DFT results

Compound; Symmetry; Functional; Result
Mg2ZnAl; P63/mmc, #194; r²SCAN; "density 3.095 g/cm³; mean distance to the nearest neighbour 2.740 Å; lattice constant a 4.463 Å; lattice constant c 8.769 Å; mean distance from the Zn site to its 11 nearest neighbours 2.852 Å"
ZrNbMoCu; F-43m, #216; r²SCAN; "density 8.428 g/cm³; mean distance to the nearest neighbour 2.801 Å; lattice constant a 6.470 Å; mean distance from the Cu site to its 8 nearest neighbours 2.801 Å"
CaCu2SiS2Se2; Fmm2, #42; r²SCAN; "density 4.106 g/cm³; mean distance to the nearest neighbour 2.281 Å; lattice constant a 8.096 Å; lattice constant b 8.746 Å; lattice constant c 9.534 Å; mean distance from the Ca site to its 4 nearest neighbours 2.837 Å"
LaYNb2O8; I-4, #82; HSE06; "density 5.678 g/cm³; mean distance to the nearest neighbour 1.952 Å; lattice constant a 5.294 Å; lattice constant c 11.30 Å; mean distance from the Y site to its 8 nearest neighbours 2.392 Å"
Ge6S5Se; C2/m; r²SCAN; "density 4.620 g/cm³; mean distance to the nearest neighbour 2.622 Å; lattice constant a 6.645 Å; lattice constant b 11.61 Å; lattice constant c 6.675 Å; β of the conventional cell 109.5 °"
IrCu2Zn; I4/mmm, #139; r²SCAN; "density 12.57 g/cm³; mean distance to the nearest neighbour 2.612 Å; lattice constant a 3.727 Å; lattice constant c 7.319 Å; mean distance from the Cu site to its 12 nearest neighbours 2.620 Å"
Ti2V3Pd; R-3m, #166; r²SCAN; "density 6.587 g/cm³; mean distance to the nearest neighbour 2.613 Å; lattice constant a 4.902 Å; lattice constant c 12.90 Å; mean distance from the Pd site to its 6 nearest neighbours 2.574 Å"
BaCaBiSbO6; R3, #146; r²SCAN; "density 6.707 g/cm³; mean distance to the nearest neighbour 2.134 Å; lattice constant a 5.994 Å; lattice constant c 14.42 Å; mean distance from Ca to its 6 nearest neighbours 2.455 Å; mean distance from Ba to its 6 nearest neighbours 2.810 Å"
NbWCN; Pm; PBEsol; "density 11.97 g/cm³; mean distance to the nearest neighbour 2.185 Å; lattice constant a 5.061 Å; lattice constant b 2.839 Å; lattice constant c 5.848 Å; β of the conventional cell 90.01 °"
SrGe2Se3; P-3m1; r²SCAN; "density 5.147 g/cm³; mean distance to the nearest neighbour 2.902 Å; lattice constant a 4.143 Å; lattice constant c 10.20 Å; mean distance from the Se site to its 6 nearest neighbours 2.937 Å"
Sc2MnNi2Sn; P-3m1, #164; r²SCAN; "density 6.427 g/cm³; mean distance to the nearest neighbour 2.675 Å; lattice constant a 4.514 Å; lattice constant c 5.576 Å; mean distance from the Ni site to its 14 nearest neighbours 3.020 Å"
Al2CTe; P-4m2, #115; r²SCAN; "density 4.281 g/cm³; mean distance to the nearest neighbour 2.187 Å; lattice constant a 3.641 Å; lattice constant c 5.664 Å; mean distance from the Te site to its 4 nearest neighbours 2.653 Å"